{"compound": "amorphous HfO₂ with 6.7 OH per 100 Å² of surface", "system": "reaction O-H* + Hf(OtBu)4 → O-Hf(OtBu)3* + tBuOH (Hf(OtBu)4 = tetrakis(tert-butoxo)hafnium), 2.39 nm² cell, gas at 10 Pa", "method": "transition-state theory on ωB97M-V//r2SCAN+rVV10", "remark": "r2SCAN+rVV10 missed its lab check on sticking probabilities; includes a surface proton's move; one patch of a glass that a learned potential made", "lg(r_net / s⁻¹) per site, competing pathways excluded, T = 150 °C": 4.1, "lg(r_net / s⁻¹) per site, competing pathways excluded, T = 250 °C": 4.0, "lg(r_net / s⁻¹) per site, competing pathways excluded, T = 350 °C": 4.0, "lg(r_net / s⁻¹) per site, competing pathways excluded, T = 450 °C": 4.0}
{"compound": "copper", "space_group": "Fm3̄m", "system": "free-standing (111) nanofilm (thickness 1.86 nm), 9 atomic layers, with 9 H atoms/nm² adsorbed in an ordered layer on the top face, 300 K, current along [1-21]", "method": "RPBE on rescaled r2SCAN geometries", "remark": "not checked against measurements", "ballistic conductance per unit width [G₀/nm]": 21.0, "ballistic electrical conductance divided by cross-section area [×10¹⁵ S/m²]": 0.853, "per-area ballistic conductance ratio (G/A)/(G/A)_bulk": 0.795, "σ/σ_bulk (same constant τ)": 0.591, "G_bal/G_bal,clean along the same crystal direction": 0.812}
{"compound": "polar orthorhombic (Pca21) ZrO2 with Al on 18.8% of the cation sites and compensating vacancies on 4.69% of the O sites", "system": "stress-free, one quasi-random Zr26Al6O61 cell", "method": "r2SCAN+rVV10", "remark": "the polar phase is strongly distorted", "mean atomic charge of Al from Bader analysis [e]": 2.59, "mean atomic charge of Zr from Bader analysis [e]": 2.68, "mean atomic charge of O from Bader analysis [e]": -1.40}
{"compound": "the gas-phase dissociative ionization e⁻ + Mo(C2H4)(CO) → Mo(C2H4)⁺ + CO + 2 e⁻", "method": "B2GP-PLYP-D3(BJ)//ωB97X-D3(BJ)", "remark": "not checked against measurements; a ground state's spin is unsure", "thermodynamic energy threshold E_thr at 0 K [eV]": 7.63}
{"compound": "isolated system of one neutral arsenic atom and one neutral gold atom", "system": "lowest electronic state found, relative to the separate atoms", "method": "scalar-relativistic ωB97M-V", "remark": "not checked against measurements", "interaction potential at an internuclear distance of 0.8 Å [eV]": 550.1, "interaction potential at an internuclear distance of 0.9 Å [eV]": 340.5, "interaction potential at an internuclear distance of 1 Å [eV]": 213.3, "interaction potential at an internuclear distance of 1.1 Å [eV]": 132.6, "interaction potential at an internuclear distance of 1.2 Å [eV]": 82.39, "interaction potential at an internuclear distance of 1.3 Å [eV]": 51.09}
{"compound": "thermal ALD of CoSi on Co/Si-terminated CoSi(100) from Co(acac)3, then Si2Cl6, then H2", "system": "doses: 10 Pa for 2 s then 100 Pa for 10 s then 100 Pa for 10 s, with 5 s purges, acac: acetylacetonate", "method": "a mean-field microkinetic model on optB88-vdW//rev-vdW-DF2 (worse than guessing on published processes)", "remark": "this model missed its lab check; the model has no sink for the precursor's carbon, so any that stays limits growth; some by-products' volatility is assumed; no growth of CoSi, with solid SiO2 favoured; that may be false, as this functional puts deposition too far uphill; not yet steady", "net number of Co atoms deposited per unit area per cycle at 100 °C [atoms/nm²]": 0.00, "net number of Si atoms deposited per unit area per cycle at 100 °C [atoms/nm²]": 0.00}
{"compound": "hydroxyl-terminated α-Al₂O₃(0001), 15.3 bridging OH per nm²", "system": "reaction O-H* + Ru(EtCp)2 → O-Ru(EtCp)* + EtCpH (first ligand exchange), 1.37 nm² cell", "method": "rev-vdW-DF2//r2SCAN+rVV10", "remark": "not checked against measurements; includes a rearrangement after desorption", "desorption energy of the gaseous product [eV]": -0.72}
{"compound": "4H-silicon carbide", "system": "Oᵢ, 4H polytype, charge +1, spin 1/2, about Cs symmetry, nucleus: C with 4 Si at 1.85 to 1.90 Å, 2.78 Å from the atom with the most spin, mean of 2 alike", "method": "r2SCAN on HSE06 geometries", "site spin magnetisation (Voronoi-cell integration) [electrons]": 0.032}